First-principles data

DFT (PBE) gives ScVSiGe [Pmc21] a computed band gap of 0.0 eV. optB88-vdW gives trigonal Ta<sub>2</sub>HfCN<sub>2</sub> [P3m1] (remark: doubtful: it includes the strain energy of another functional's geometry) a formation energy of -1.3 eV/atom.